Calculated properties

- substitutional Ni at the Si site 0.6 Å below the Co/Si-terminated CoSi(100) surface: RPBE on rescaled rev-vdW-DF2 geometries (remark: the same calculation in rev-vdW-DF2 missed its lab check on pure metals; the clean slab may be magnetic) energy of substituting an atom from ferromagnetic solid nickel for silicon, with the removed atom going to solid silicon 1.46 eV
- step in which adsorbed CH3C(CH2)C(CH3)CH2O and adsorbed O react to give adsorbed CH3C(CH2)C(CH3)CHO and adsorbed OH on Ru(10-15): rev-vdW-DF2 r(C···H) of the scissile bond in the transition structure 1.35 angstrom, H–O distance in the transition state, forming bond 1.24 angstrom, transition-state imaginary-mode wavenumber with immobile slab atoms, sign dropped 1230 cm-1, Bader charge on the adsorbate in the transition state (net) -1.21 e, zero-point energy correction to the forward activation energy -0.15 eV
- YRh3B2 (P6/mmm), r2SCAN structure: r2SCAN + SOC areal ballistic conductance for transport normal to the (0001) plane 0.974 ×10¹⁵ S/m², areal ballistic conductance for transport normal to the (10-10) plane 0.332 ×10¹⁵ S/m², areal ballistic conductance for transport normal to the (11-20) plane 0.335 ×10¹⁵ S/m², areal ballistic conductance for transport normal to the (10-11) plane 0.831 ×10¹⁵ S/m²
- bare Ta(110) surface, reaction aniline → C6H6N* + H* (by C-H scission), 1.23 nm² cell, gas at 10 Pa: transition-state theory on optB88-vdW//r2SCAN+rVV10 (remark: r2SCAN+rVV10 missed its lab check on sticking probabilities) log10 of the net rate per site in s⁻¹ at 150 °C, ignoring competing reactions 4.4, log10 of the net rate per site in s⁻¹ at 250 °C, ignoring competing reactions 4.4, log10 of the net rate per site in s⁻¹ at 350 °C, ignoring competing reactions 4.3, log10 of the net rate per site in s⁻¹ at 450 °C, ignoring competing reactions 4.3
- Co dopant in an asymmetrical Σ9 [1-10] (111)/(-1-15) tilt grain boundary of FCC Cu, substituting for Cu 3.6 Å from the boundary plane, one solute atom per 1.00 nm²: r2SCAN (remark: this method missed its lab check) segregation energy ΔE_seg from a bulk Cu substitutional site (negative if bound) 0.01 eV
- glassy Ga2O3, O atom (bonded to 3 Ga; 3.01 Å from the defect) at interstitial H (charge -1; as H on metal; nearest metals Ga at 1.6 Å, Ga at 2.4 Å, Ga at 2.6 Å, Ga at 2.9 Å and Ga at 2.9 Å): r2SCAN (remark: not checked against measurements; a learned potential made the glass; the structure isn't a minimum in HSE06; usually not the lowest form at this charge; without the cell's charged background, about 0.2 eV higher per unit of positive charge; with the core hole its sign may differ) initial-state oxygen 1s core-electron binding energy minus its mean value in the film without defects 0.09 eV, initial-state O 1s core-level binding energy shift relative to the same atom in the defect-free structure -0.03 eV
- electron-impact ion-pair formation from gas-phase TaOBr2 giving TaBr2⁺ and O⁻: ωB97M-V//ωB97X-D3(BJ) (remark: not checked against measurements) thermochemical reaction threshold ΔE(0 K) 14.17 eV
- gas-phase ion-pair formation e⁻ + GaMeCl2 → GaCl2⁻ + CH3⁺ + e⁻: CCSD(T)//ωB97X-D3(BJ) (remark: not checked against measurements) thermochemical reaction threshold ΔE(0 K) 9.97 eV
- clean anatase TiO2(101) surface, ordered monolayer of the thiol C12H10S (R-SH → RS* + H*, R = biphenyl-4-yl, H* on a surface anion), 3.45 molecules per nm², 2 per cell: optB88-vdW on rev-vdW-DF2 geometries (remark: not checked against measurements; protons moved, so the layer isn't quite the equation's product) SAM formation energy per molecule vs the unfunctionalized surface and gas-phase precursor (negative if exothermic) -1.61 eV
- surface reaction Al(CH3)F2(a) → AlF2(a) + CH3(a) over Al-terminated TiAl(110) (γ phase): harmonic transition-state theory on optB88-vdW//rev-vdW-DF2 (remark: the same calculation in rev-vdW-DF2 missed its lab check on barriers; only an estimate, as no saddle converged) decadic logarithm of the forward rate coefficient in s⁻¹ at 200 °C 4.2, decadic logarithm of the forward rate coefficient in s⁻¹ at 300 °C 5.7, decadic logarithm of the forward rate coefficient in s⁻¹ at 400 °C 6.8, log10 of the reverse reaction rate per site in s⁻¹ at unit coverages and 300 °C 10.1, log10 of the reaction probability per incident gas molecule at 300 °C 0.0
- glassy InGaZnO4, metal with a share of the trapped electrons at interstitial H (charge -1; with two electrons trapped on metals): HSE06 on r2SCAN geometries (remark: such values missed their lab check, which had only other elements; a learned potential made the glass; some sites may ionize in a larger cell; some sites aren't minima in HSE06; most sites include a lasting rearrangement of the glass; most sites are probably less stable than at charge +1) mean abs(C_Q) of ¹¹⁵In over 67 sites where the atom is In 285 MHz, ¹¹⁵In nuclear quadrupole coupling constant C_Q (absolute value, minimum over 67 indium sites) 131 MHz, largest absolute ¹¹⁵In quadrupole coupling constant C_Q among 67 sites where the atom is In 507 MHz, standard deviation (1σ) of the magnitude of the ¹¹⁵In quadrupolar coupling constant C_Q over 67 In sites 87 MHz, ¹¹⁵In NMR quadrupolar coupling magnitude abs(C_Q), averaged over the 3 sites with 2 In–O bonds each 338 MHz, ¹¹⁵In NMR quadrupolar coupling magnitude abs(C_Q), averaged over the 18 sites with 3 In–O bonds each 321 MHz
- diamond-cubic Ge (No. 227), V_{Ge} center, net spin 1 μB at charge -1 and 2 μB at charge -2, in a metastable form at charge -1: HISS (remark: the spin is unsure; such values missed their lab check) E(q = -1, Req of q = -2) − E(q = -1, Req of q = -1) 0.11 eV, S (q = -1, from the q = -2 geometry) 10, effective vibrational energy ħΩ of the charge -1 state along the -1/-2 configuration coordinate 11 meV, E(q = -2, Req of q = -1) − E(q = -2, Req of q = -2) 0.12 eV, S (q = -2, from the q = -1 geometry) 11, effective vibrational energy ħΩ of the charge -2 state along the -1/-2 configuration coordinate 12 meV
- a-HfO2 with an OH site density of 6.7 sites/nm², reaction O-H* + HfCp(NMe2)3 → O-Hf(C5H5)(NMe2)2* + HNMe2 (HfCp(NMe2)3 = (cyclopentadienyl)tris(dimethylamido)hafnium) at a full inhibitor layer of bis(dimethylamino)dimethylsilane (bound by SiMe2(NMe2)2 + H* → SiC4H12N* + C2H7N; 1.7 per nm²), 1.19 nm² cell, gas at 10 Pa: transition-state theory on HSE06-D3(BJ)//r2SCAN+rVV10 (remark: not checked against measurements; a product has no bond to the surface, and might desorb; a surface atom is drawn up, over an unknown barrier; one patch of a glass that a learned potential made; with estimated vibrations) log10(k_−1/s⁻¹) for the reverse step at 250 °C 3.9
- SiO2/Si0.75Ge0.25(110) stack with the Si0.75Ge0.25 coherently strained to silicon, model's 2 Ge atoms bonded to two Ge and two Si in the Si0.75Ge0.25 in a stack: PBEsol on HSE06 geometries (remark: atoms' shifts narrowly missed their lab check; one small model of the interface) site-averaged Ge 2p XPS binding energy shift from the mean peak position inside the Si0.75Ge0.25 (initial-state approximation) 0.03 eV, min. initial-state Ge 2p CLS (vs. Si0.75Ge0.25 interior average) 0.01 eV, maximum Ge 2p BE shift in the initial-state approximation, referenced to the mean BE inside the Si0.75Ge0.25 0.05 eV
- amorphous InGaZnO_x (In/Ga/Zn molar ratio 2/1/2), Ga atom (bonded to 4 O at 1.80 to 1.90 Å), defect-free, quenched sample 3: r2SCAN (remark: such values missed their lab check; a learned potential made the glass) ⁷¹Ga quadrupole coupling constant (C_Q) 19.6 MHz, electric-field-gradient (EFG) asymmetry η 0.45
- dissociative electron capture by Sb(OH)2 in the gas phase giving Sb(OH) + OH⁻: B2GP-PLYP-D3(BJ)//ωB97X-D3(BJ) (remark: not checked against measurements) thermochemical reaction threshold ΔE(0 K) 1.64 eV
- beta-Si3N4, P_{Si} center, charge +1, no free-carrier scattering, 1e20 defects/cm³, 300 K, relaxation-time approximation: PBEsol (partly with r2SCAN force constants) + T-matrix and Boltzmann transport (remark: the same calculation in r2SCAN missed its lab check on dopants that give free carriers; the defect's scattering is probably a little low; this method makes the pure crystal's conductivity far too high) frequency below which phonons carry 50% of the heat 4.7 THz, phonon MFP at 50% thermal conductivity accumulation 220 nm
- rutile MgF2 (P42/mnm), N on F's site: DD-RSH-CAM d_min(N–Mg), q = -1 1.94 angstrom, off-centre displacement of the N atom at charge -1 0.07 angstrom, d_min(N–Mg), q = -2 1.92 angstrom, off-centre displacement of the N atom at charge -2 0.32 angstrom
- polar orthorhombic ZrO2 with Ti substituting for 6.25% of the cations, clamped to the polar phase's (111) plane at +2% biaxial strain, in its own lowest orientation, one quasi-random Zr30Ti2O64 cell: r2SCAN+rVV10 (remark: not checked against measurements) computed bandgap energy (counting any defect levels) 3.5 eV
- perovskite SrHfO3 with 2 substitutional Y_Hf and 1 V_O in 8 formula units, lowest arrangement found, stress-free, space group Pm: r2SCAN+rVV10 (remark: not checked against measurements) greatest distance of any O atom from its ideal site 0.73 angstrom
- 4H-SiC, F_{C} center, on the quasi-cubic site of C, net spin 1 μB at charge +2 and 0 μB at charge +1: HISS (remark: one charge is never the lowest (negative U); other motions may carry the capture; such barriers missed their lab check, and real ones can be far lower) activation barrier for capture of an electron at charge +2, Marcus model 0.46 eV
- CH3C(C)NH2/Co(0001): rev-vdW-DF2 shortest C–Co bond length between adsorbate and surface 1.87 angstrom, shortest N–Co bond length between adsorbate and surface 2.08 angstrom, longest carbon-carbon bond length in the adsorbate 1.50 angstrom, length of the longest C-H bond within the adsorbed species 1.11 angstrom, C–N bond distance in the adsorbate 1.48 angstrom, N–H bond distance in the adsorbate 1.03 angstrom
- a 3-atom Cu cluster on α-cristobalite SiO2(101) with 4.9 NH2 per nm², unreacted with the surface: PBEsol (remark: the same calculation in r2SCAN+rVV10 missed its lab check; may include a change of the surface itself; the surface is metastable, as it has a lower form; the flat form isn't level) energy of the heaped or upright form less the flat-lying form -0.11 eV
- amorphous indium gallium oxide (2:1 In:Ga) with one O replaced by N: HSE06 (relaxed in HSE06) (remark: a learned potential made the glass; not checked against measurements, and a related check on crystals missed) standard deviation of the (+1/-1) charge transition level over sites 0.27 eV, standard deviation of the (+1/0) charge transition level over sites 0.47 eV, standard deviation of the (0/-1) charge transition level over sites 0.28 eV, width (standard deviation) of the distribution over sites of VBM-referenced (+1/-1) transition levels 0.23 eV, width (standard deviation) of the distribution over sites of VBM-referenced (+1/0) transition levels 0.45 eV, width (standard deviation) of the distribution over sites of VBM-referenced (0/-1) transition levels 0.30 eV